Computed values

formula	symmetry	system	theory	remark	result
pristine Cu(110)	-	ordered monolayer of the phosphonic acid C6H7O3P (R-PO(OH)2 → RPO3H* + ½ H2, R = phenyl), 3.19 molecules per nm², 2 per cell	optB88-vdW on rev-vdW-DF2 geometries	not checked against measurements; noisy by about 0.05 eV	work function Φ of the uncoated substrate 4.75 eV
zinc-blende ZnS	F$\bar{4}$3m	point defect $\mathrm{Sc_{Zn}}$, net spin 0 μB at charge +1 and 1 μB at charge 0	DD-r2SCAN	such barriers missed their lab check, and real ones can be far lower	classical thermal barrier for electron capture from the 1D configuration-coordinate model, starting charge state +1 0.08 eV; E$_{b}$ (Marcus), electron capture, q = +1 0.07 eV